[SG4] In4Al2N3P3 in Cm, neutral In vacancy (next to 1 N and 3 P), 36-atom cell, from the pure elements (remark: doubtful: it includes the strain energy of another functional's geometry): defect formation enthalpy ΔH_f = 2.1 eV
[DFT (PBEsol)] As4Ga6InSb3 in #1, neutral Sb antisite on the As site (SbAs) (site 1 of 4), vs. pure elements, 28 atoms/cell: defect formation enthalpy ΔH_f = 0.4 eV
[OFR2] GeSi3 in #156, neutral Si vacancy defect (VSi) (site 4 of 6), germanium-rich, 32 atoms/cell: defect formation enthalpy ΔH_f = 3.3 eV
[HSE06 hybrid DFT] Al2GaIn2N5 in #119, neutral N vacancy defect (VN) (next to 2 Al and 2 In), vs. pure elements, 50 atoms/cell (remark: doubtful: it includes the strain energy of another functional's geometry): defect formation enthalpy ΔH_f = 3.3 eV
[r²SCAN+SOC] AgCu2 in #227, neutral Ag antisite on the Cu site (AgCu), copper-rich, 48 atoms/cell: defect formation enthalpy ΔH_f = 0.2 eV
[SevenNet-l3i5 (machine-learned potential)] ZrCoSi3 in Cmmm, neutral Si vacancy (site 3 of 3), 50-atom cell, from the pure elements: defect formation enthalpy ΔH_f = 1.2 eV
[HSE06 hybrid DFT] AlGaLaY in #216, neutral La antisite on the Y site (LaY), vs. pure elements, 32 atoms/cell (remark: doubtful: it includes the strain energy of another functional's geometry): defect formation enthalpy ΔH_f = 0.2 eV
[TM] AgCa2O8Rh3 in #160, neutral O vacancy defect (VO) (next to 1 Ca, 3 O and 3 Rh), vs. pure elements, 56 atoms/cell (remark: doubtful: it includes the strain energy of another functional's geometry): defect formation enthalpy ΔH_f = 3.2 eV